Simulation summary

| Formula | Symmetry | Case | Theory | Remark | Log10 of the defect's own diffusion coefficient in cm²/s at 300 °C (along c) |
|---|---|---|---|---|---|
| ScSi | Cmcm | Sc on Si's site paired with one Si vacancy | r²SCAN + transition-state theory with r²SCAN vibrations | this method missed its lab check on diffusion in compounds; uses lower magnetic states in which it wasn't relaxed | -18.6 |